Simulation summary

At the r2SCAN+rVV10 level, the band of the O-H stretch of hydrogen-bonded OH bonded to Si (2 modes per cell) at the reacting site before the step Hf-O-H* + TiCl4 → Hf-O-TiCl3* + HCl (earlier: HfCl4 binds at O-H and loses Cl as HCl, then H2O replaces the grafted group's Cl with OH, releasing HCl (three times)) on α-cristobalite SiO2(101) with a single-silanol density of 4.9 nm⁻² (1.6 nm² supercell) (remark: such values missed their lab check in r2SCAN+rVV10) shows a harmonic vibrational frequency (intensity-weighted average) of 3338 cm-1 and a harmonic freq. (deuterated, H → D) of 2438 cm-1.